Simulation summary

We ran RPBE on interstitial O at the asymmetric 86° grain boundary (8 -9 1 5)/(4 -3 -1 -15) in hcp Ru (site ranked 120 of 143 from the most stable by a learned potential, 0.97 solute atoms per nm²) (remark: not checked against measurements; the solute changed the boundary's structure) and found that its segregation energy vs. lowest-energy bulk site in Ru (E_seg < 0: bound) is -0.55 eV.